Simulation summary

| formula | symmetry | case | theory | adsorption energy of whole NH3 in r2SCAN [eV] |
|---|---|---|---|---|
| La4Zn2O | #139 | (001) slab | r2SCAN | -0.74 |